rev-vdW-DF2 predicts that the reaction Si2H6* → 2 SiH3* on Si-terminated tetragonal MoSi2(112) precovered with 16.9 Si per nm² (surface cell area 1.24 nm²) (remark: this method missed its lab check on clean surfaces' barriers; the surface itself rearranges; the layer rearranges into a lower form than its reference; the layer has a lower arrangement that the search missed; counts from the reactant's rearranged layer) has an activation barrier from the adsorbed reactant of 0.83 eV and a reverse activation barrier from the separately adsorbed products of 2.28 eV.